{"formula": "CoAu5", "sg": "Cmmm", "xc": "r²SCAN", "remark": "not the ground state; without LO-TO splitting", "highest optical phonon frequency at Γ [1/cm]": 157}
{"formula": "Cd3BiBr2Cl", "sg": "Pm, No. 6", "xc": "GGA-PBEsol", "remark": "without LO-TO splitting", "highest optical phonon frequency at Γ [1/cm]": 238}
{"formula": "HfNb2MoO6", "sg": "R3, No. 146", "case": "lattice parameters set to HfV2MoO6 values", "xc": "r²SCAN", "remark": "doubtful: the cells may be in different spin or electronic states, so their differences needn't come from the stated change; without LO-TO splitting", "highest optical phonon frequency at Γ [1/cm]": 670}
{"formula": "LaPbSbO6", "sg": "P312, No. 149", "xc": "r²SCAN", "remark": "without LO-TO splitting", "highest optical phonon frequency at Γ [1/cm]": 658}
{"formula": "L12 TiPd3", "sg": "Pm-3m", "case": "-2% biaxial strain in the (001) plane", "xc": "MEAM (force field)", "remark": "without LO-TO splitting", "highest optical phonon frequency at Γ [1/cm]": 269}
{"formula": "K2AlF6", "sg": "P-3m1, No. 164", "xc": "r²SCAN", "remark": "without LO-TO splitting", "highest optical phonon frequency at Γ [1/cm]": 584}
{"formula": "ScZr4Al", "sg": "Cmmm, No. 65", "xc": "PET-MAD-S 1.6 (machine-learned potential)", "remark": "without LO-TO splitting", "highest optical phonon frequency at Γ [1/cm]": 251}
{"formula": "LiBa2TiO6", "sg": "Fm-3m, No. 225", "xc": "GGA-PBEsol", "remark": "without LO-TO splitting", "highest optical phonon frequency at Γ [1/cm]": 624}